Computed values

Ti2Zr3N5 (space group C2/m), ε_biax = -3% in the (100) plane by GGA-PBE → maximum first-shell Zr–neighbour separation r_max 2.307 Å, strain along the (100) plane normal 1.849 %
SnZrO4 (space group C2), ε_biax = +1% in the (001) plane by r²SCAN → maximum first-shell Zr–neighbour separation r_max 1.960 Å, strain along the (001) plane normal -0.244 %
HfZrTi2Si8 (space group Cm), at 2 GPa by GGA-PBE → maximum first-shell Zr–neighbour separation r_max 2.998 Å, volume change -1.511 %
Ru3VZr2Si3 (space group Amm2), uniaxial strain ε = -4.5% along [100] by GGA-PBEsol → maximum first-shell Zr–neighbour separation r_max 2.954 Å, average strain perpendicular to the loading direction 1.678 %
CuZr (space group Cm), -1.5% biaxial strain in the (010) plane by GGA-PBEsol → maximum first-shell Zr–neighbour separation r_max 3.227 Å, strain along the (010) plane normal 1.462 %
TiZrO4 (space group Cmmm) by LDA → maximum first-shell Zr–neighbour separation r_max 2.088 Å
Ti2ZrHfO8 (space group Pm), uniaxial strain ε = -2% along [001] by GGA-PBEsol → maximum first-shell Zr–neighbour separation r_max 2.097 Å, average strain perpendicular to the loading direction 0.841 %
ZrNiGe2 (space group Pmn21), +1% biaxial strain in the (010) plane by GGA-PBEsol → maximum first-shell Zr–neighbour separation r_max 3.113 Å, strain along the (010) plane normal -1.037 %
ZrGeO4 (space group Cmmm) by GGA-PBEsol → maximum first-shell Zr–neighbour separation r_max 2.113 Å
ZrHf3O8 (space group Pmm2), ε_biax = -0.8% in the (001) plane by GGA-PBE → maximum first-shell Zr–neighbour separation r_max 2.069 Å, strain along the (001) plane normal 0.351 %
Ti2TaZrSi4 (space group Pmmm), ε_biax = -1.2% in the (100) plane by GGA-PBEsol → maximum first-shell Zr–neighbour separation r_max 2.913 Å, strain along the (100) plane normal 1.194 %
ZrRuCo5Ge6 (space group Cmm2), +3% biaxial strain in the (010) plane by GGA-PBEsol → maximum first-shell Zr–neighbour separation r_max 3.279 Å, strain along the (010) plane normal -2.244 %
Zr3HfO8 (space group Cmmm), at 4 GPa by GGA-PBEsol → maximum first-shell Zr–neighbour separation r_max 2.186 Å, volume change -1.481 %
AlZrB4 (space group Pmmm) by GGA-PBE → maximum first-shell Zr–neighbour separation r_max 2.491 Å
TaZrSiGe (space group Pmm2) by GGA-PBEsol → maximum first-shell Zr–neighbour separation r_max 3.181 Å
TiZrSi2 (space group Pmn2_1), ε_biax = +2% in the (010) plane by GGA-PBE → maximum first-shell Zr–neighbour separation r_max 2.940 Å, strain along the (010) plane normal -1.599 %
ZrSi2O6 (space group C222) by GGA-PBEsol → maximum first-shell Zr–neighbour separation r_max 1.948 Å
TaZrYLu (space group Pmm2), at 8 GPa by r²SCAN → maximum first-shell Zr–neighbour separation r_max 3.426 Å, volume change -8.665 %
InNiCoZr2 (space group Cmmm), ε_biax = +0.75% in the (001) plane by GGA-PBEsol → maximum first-shell Zr–neighbour separation r_max 2.711 Å, strain along the (001) plane normal -0.797 %
Zr4CN3 (space group Cmmm) by GGA-PBE → maximum first-shell Zr–neighbour separation r_max 2.331 Å
Hf2ZrTiO8 (space group Pmm2) by GGA-PBE → maximum first-shell Zr–neighbour separation r_max 2.131 Å
TiZrGe2Si2 (space group P2), ε_biax = +0.5% in the (001) plane by r²SCAN → maximum first-shell Zr–neighbour separation r_max 3.379 Å, strain along the (001) plane normal -0.193 %
Ti9ZrGe6 (space group Amm2) by GGA-PBEsol → maximum first-shell Zr–neighbour separation r_max 3.230 Å
TiZrSiGe (space group Pm), ε_biax = -1.5% in the (001) plane by GGA-PBEsol → maximum first-shell Zr–neighbour separation r_max 2.910 Å, strain along the (001) plane normal 1.420 %
TiZrSe4 (space group P2/m), ε_biax = -3% in the (100) plane by PBE+D3(BJ) → maximum first-shell Zr–neighbour separation r_max 2.644 Å, strain along the (100) plane normal 1.463 %
HfZrNbN3 (space group Imm2), +0.75% biaxial strain in the (100) plane by GGA-PBE → maximum first-shell Zr–neighbour separation r_max 2.318 Å, strain along the (100) plane normal -0.539 %
Zr2LaNaO6 (space group Imm2), uniaxial strain ε = -1% along [010] by GGA-PBEsol → maximum first-shell Zr–neighbour separation r_max 2.109 Å, average strain perpendicular to the loading direction 0.204 %
Zr3HfN4 (space group C2/m), uniaxial strain ε = -3% along [100] by r²SCAN → maximum first-shell Zr–neighbour separation r_max 2.309 Å, average strain perpendicular to the loading direction 0.891 %
HfZr2N3 (space group C2/m), -3% uniaxial strain along [001] by r²SCAN → maximum first-shell Zr–neighbour separation r_max 2.335 Å, average strain perpendicular to the loading direction 0.842 %
Ti2ZrBa3O9 (space group Pmm2), at 8 GPa by r²SCAN → maximum first-shell Zr–neighbour separation r_max 2.112 Å, volume change -4.816 %
Ta4ZrC5 (space group C2/m), ε_biax = -1.2% in the (001) plane by GGA-PBE → maximum first-shell Zr–neighbour separation r_max 2.302 Å, strain along the (001) plane normal 0.635 %
CrB-type ZrSi, ε_biax = -2.25% in the (010) plane by GGA-PBE → maximum first-shell Zr–neighbour separation r_max 2.918 Å, strain along the (010) plane normal 0.939 %